First-principles data

- reaction Ru(C2H5)Cp(CO)* → Ru(C2H5)(Cp)* + CO* on Ru(10-15): harmonic transition-state theory on rev-vdW-DF2 (remark: this method missed its lab check on barriers; an adsorbate's ring lies on the surface, and has nearly left its metal) decadic logarithm of the forward rate coefficient in s⁻¹ at 200 °C 11.8, decadic logarithm of the forward rate coefficient in s⁻¹ at 300 °C 12.0, decadic logarithm of the forward rate coefficient in s⁻¹ at 400 °C 12.2, lg(k_rev/s⁻¹) at 300 °C, site-normalised, unit coverages 10.9
- the reaction Hf(NH3)I3* → Hf(NH2)I3* + H* on Hf/N-terminated HfN(100): harmonic transition-state theory on RPBE//rev-vdW-DF2 (remark: the barrier may be too low, as DFT didn't follow the whole path) decadic logarithm of the forward rate coefficient in s⁻¹ at 200 °C 9.6, decadic logarithm of the forward rate coefficient in s⁻¹ at 300 °C 10.1, decadic logarithm of the forward rate coefficient in s⁻¹ at 400 °C 10.4, lg(k_rev/s⁻¹) at 300 °C, site-normalised, unit coverages -4.2
- the reaction Si2Cl6* → SiCl2SiCl3* + Cl* on Si/Ti-terminated C54-TiSi2(131) (axes a < b < c): harmonic transition-state theory on r2SCAN+rVV10//rev-vdW-DF2 (remark: the same calculation in rev-vdW-DF2 missed its lab check on barriers; the saddle is mainly another motion than the bond's breaking) decadic logarithm of the forward rate coefficient in s⁻¹ at 200 °C 10.5, decadic logarithm of the forward rate coefficient in s⁻¹ at 300 °C 10.8, decadic logarithm of the forward rate coefficient in s⁻¹ at 400 °C 11.0, lg(k_rev/s⁻¹) at 300 °C, site-normalised, unit coverages -12.1, log10 of the fraction of gas-phase collisions with the surface that lead to reaction at 300 °C 0.0
- elementary step Ni(CH₃CH(CH₃)NCHCHNC(CH₃)CH₃)(ads) → Ni(ads) + CH₃CH(CH₃)NCHCHNC(CH₃)CH₃(ads) on the Ni(111) surface: harmonic transition-state theory on optB88-vdW//rev-vdW-DF2 (remark: the same calculation in rev-vdW-DF2 missed its lab check on barriers; DFT didn't follow the whole path) decadic logarithm of the forward rate coefficient in s⁻¹ at 200 °C 3.5, decadic logarithm of the forward rate coefficient in s⁻¹ at 300 °C 4.9, decadic logarithm of the forward rate coefficient in s⁻¹ at 400 °C 5.8, lg(k_rev/s⁻¹) at 300 °C, site-normalised, unit coverages 7.1
- reaction ScCp3* → ScCp2* + (Cp)* on Al/Sc-terminated Al3Sc(111) precovered with 15.3 Al per nm², 2.03 nm² cell: harmonic transition-state theory on RPBE//rev-vdW-DF2 (remark: the surface itself rearranges; the layer rearranges into a higher form than its reference, and a lower one may exist; only an estimate, as no saddle converged; may be too fast, as any rise to the separated fragments isn't counted) decadic logarithm of the forward rate coefficient in s⁻¹ at 200 °C 3.5, decadic logarithm of the forward rate coefficient in s⁻¹ at 300 °C 5.0, decadic logarithm of the forward rate coefficient in s⁻¹ at 400 °C 6.0, log10 of the fraction of gas-phase collisions with the surface that lead to reaction at 300 °C -13.4
- the reaction HCOOH* → CHOH* + O* on Mo(110) precovered with 2.9 (CH3)3CN per nm², 1.75 nm² cell: harmonic transition-state theory on optB88-vdW//rev-vdW-DF2 (remark: the same calculation in rev-vdW-DF2 missed its lab check on clean surfaces' barriers) decadic logarithm of the forward rate coefficient in s⁻¹ at 200 °C 9.8, decadic logarithm of the forward rate coefficient in s⁻¹ at 300 °C 10.4, decadic logarithm of the forward rate coefficient in s⁻¹ at 400 °C 10.8, lg(k_rev/s⁻¹) at 300 °C, site-normalised, unit coverages -3.3
- CH₃N* → CH₃* + N* on the Al-terminated Ni₂Al₃(10-11) surface: harmonic transition-state theory on optB88-vdW//rev-vdW-DF2 (remark: the same calculation in rev-vdW-DF2 missed its lab check on barriers) decadic logarithm of the forward rate coefficient in s⁻¹ at 200 °C -0.6, decadic logarithm of the forward rate coefficient in s⁻¹ at 300 °C 2.1, decadic logarithm of the forward rate coefficient in s⁻¹ at 400 °C 3.9, lg(k_rev/s⁻¹) at 300 °C, site-normalised, unit coverages -10.2
- the reaction Al(CH3)ClI* → AlClI* + CH3* on Al-terminated D023-ZrAl3(110): harmonic transition-state theory on optB88-vdW//rev-vdW-DF2 (remark: the same calculation in rev-vdW-DF2 missed its lab check on barriers) decadic logarithm of the forward rate coefficient in s⁻¹ at 200 °C 9.4, decadic logarithm of the forward rate coefficient in s⁻¹ at 300 °C 9.9, decadic logarithm of the forward rate coefficient in s⁻¹ at 400 °C 10.2, lg(k_rev/s⁻¹) at 300 °C, site-normalised, unit coverages 11.3, log10 of the fraction of gas-phase collisions with the surface that lead to reaction at 300 °C 0.0
- step in which adsorbed cyclo[CH(SiH₃)CHCHCHCH] gives up H to the Si-terminated ZrSi₂(021) surface (axes c < a < b), leaving cyclo[CH(SiH₂)CHCHCHCH]*: harmonic transition-state theory on RPBE//rev-vdW-DF2 (remark: the barrier may be too low, as DFT didn't follow the whole path) decadic logarithm of the forward rate coefficient in s⁻¹ at 200 °C 5.3, decadic logarithm of the forward rate coefficient in s⁻¹ at 300 °C 6.5, decadic logarithm of the forward rate coefficient in s⁻¹ at 400 °C 7.3, lg(k_rev/s⁻¹) at 300 °C, site-normalised, unit coverages 1.0, log10 of the fraction of gas-phase collisions with the surface that lead to reaction at 300 °C -11.9
- CH₃C(O)CHC(CH₂)O* → CH₂C(O)CHC(CH₂)O* + H* on Ir(100): harmonic transition-state theory on RPBE//rev-vdW-DF2 decadic logarithm of the forward rate coefficient in s⁻¹ at 200 °C 7.2, decadic logarithm of the forward rate coefficient in s⁻¹ at 300 °C 8.2, decadic logarithm of the forward rate coefficient in s⁻¹ at 400 °C 9.0, lg(k_rev/s⁻¹) at 300 °C, site-normalised, unit coverages 4.1
- elementary step NH₃* → NH₂* + H* on Cl-covered Rh(211) with 5.6 preadsorbed Cl atoms per nm², 1.07 nm² cell: harmonic transition-state theory on rev-vdW-DF2 (remark: this method missed its lab check on clean surfaces' barriers; the barrier may be too high, as the path starts above the reactants' lowest state; the layer rearranges into a higher form than its reference, and a lower one may exist) decadic logarithm of the forward rate coefficient in s⁻¹ at 200 °C -2.6, decadic logarithm of the forward rate coefficient in s⁻¹ at 300 °C 0.1, decadic logarithm of the forward rate coefficient in s⁻¹ at 400 °C 2.0, lg(k_rev/s⁻¹) at 300 °C, site-normalised, unit coverages 4.9
- SiH₂I₂* → SiHI₂* + H* on F-precovered, Si-terminated tetragonal WSi₂(112) (14.5 F/nm²), 1.24 nm² cell: harmonic transition-state theory on optB88-vdW//rev-vdW-DF2 (remark: the same calculation in rev-vdW-DF2 missed its lab check on clean surfaces' barriers; the surface itself rearranges; the layer rearranges into a lower form than its reference; the layer has a lower arrangement that the search missed; counts from the reactant's rearranged layer; may include a further rebuilding of the surface; only an estimate, as no saddle converged) decadic logarithm of the forward rate coefficient in s⁻¹ at 200 °C -3.5, decadic logarithm of the forward rate coefficient in s⁻¹ at 300 °C -0.6, decadic logarithm of the forward rate coefficient in s⁻¹ at 400 °C 1.4
- Cu(acac)2(ads) → Cu(acac)(ads) + acac(ads) on CH₃CH(CH₂)CH₃-precovered θ-CuAl₂(001), Al termination (2.7 CH₃CH(CH₂)CH₃/nm²), 1.83 nm² cell, acac: acetylacetonate: harmonic transition-state theory on r2SCAN+rVV10//rev-vdW-DF2 (remark: the same calculation in rev-vdW-DF2 missed its lab check on clean surfaces' barriers; the surface itself rearranges; the layer rearranges into a higher form than its reference, and a lower one may exist; it may split as it lands; the search may have missed a lower arrangement of the layer; may be too fast, as any rise to the separated fragments isn't counted) decadic logarithm of the forward rate coefficient in s⁻¹ at 200 °C 7.7, decadic logarithm of the forward rate coefficient in s⁻¹ at 300 °C 8.6, decadic logarithm of the forward rate coefficient in s⁻¹ at 400 °C 9.2
- dissociation of CH₃CH₂CHC* into CH₃CHCHC* and H* on Si-terminated hexagonal MoSi₂(10-11): harmonic transition-state theory on optB88-vdW//rev-vdW-DF2 (remark: the same calculation in rev-vdW-DF2 missed its lab check on barriers) decadic logarithm of the forward rate coefficient in s⁻¹ at 200 °C 0.7, decadic logarithm of the forward rate coefficient in s⁻¹ at 300 °C 2.9, decadic logarithm of the forward rate coefficient in s⁻¹ at 400 °C 4.4, lg(k_rev/s⁻¹) at 300 °C, site-normalised, unit coverages 4.5
- decomposition of chemisorbed or physisorbed AlCl₃ to surface-bound AlCl₂ and Cl on Al/Ru-terminated RuAl(110): harmonic transition-state theory on r2SCAN+rVV10//rev-vdW-DF2 (remark: the same calculation in rev-vdW-DF2 missed its lab check on barriers; it probably has a faster way to split; the slab's lower magnetic state isn't used) decadic logarithm of the forward rate coefficient in s⁻¹ at 200 °C 11.6, decadic logarithm of the forward rate coefficient in s⁻¹ at 300 °C 11.8, decadic logarithm of the forward rate coefficient in s⁻¹ at 400 °C 12.0, lg(k_rev/s⁻¹) at 300 °C, site-normalised, unit coverages 12.0, log10 of the fraction of gas-phase collisions with the surface that lead to reaction at 300 °C 0.0
- the reaction SiH3CH2CHCH2* → SiH2CH2CHCH2* + H* on Ni/Si-terminated NiSi(010) (axes b < a < c): harmonic transition-state theory on RPBE//rev-vdW-DF2 decadic logarithm of the forward rate coefficient in s⁻¹ at 200 °C 12.0, decadic logarithm of the forward rate coefficient in s⁻¹ at 300 °C 12.2, decadic logarithm of the forward rate coefficient in s⁻¹ at 400 °C 12.4, lg(k_rev/s⁻¹) at 300 °C, site-normalised, unit coverages 9.8, log10 of the fraction of gas-phase collisions with the surface that lead to reaction at 300 °C 0.0